Calculated properties

Formula & Space group & Case & Theory & Result & experiment \\
\hline
Zn$_5$HgCdTe$_7$ & R3m, rhombohedral & neutral Cd$_{Zn}$ (site 5 of 5), 42-atom cell & HISS & calculated largest energy gap near the Fermi level 1.669 eV; calculated electronic gap between occupied and empty levels 1.669 eV & - \\
AlAgGeSe$_4$ & I$\bar{4}$, tetragonal & As$_{Se}$, 1 in 20 & DFT-HSE06 & calculated largest energy gap near the Fermi level 1.224 eV; calculated electronic gap between occupied and empty levels 1.224 eV; total spin magnetic moment of the cell 1 μ_B; maximum atom-resolved spin moment 0.395 μ_B & undoped AlAgGeSe4 (phase not stated): optical gap 2.02 eV (298 K) \\